DFT results

Calculations on the reaction [C5H7N2]* + Ru(tmm)(CO)3 → [C5H7N2]Ru(tmm)(CO)2* + CO (Ru(tmm)(CO)3 = tricarbonyl(trimethylenemethane)ruthenium) at a full inhibitor layer of 1,3-dimethylimidazol-2-ylidene (bound by IMe → C5H7N2* + ½ H2; 3.8 per nm²), less one molecule per cell, on bare ruthenium(0001) (1.57 nm² cell) with optB88-vdW//r²SCAN+rVV10 (remark: not checked against measurements) yield an energy of the adsorbed products relative to the separated reactants of 0.22 eV and a ΔE, separated reactants → separated products of 1.41 eV.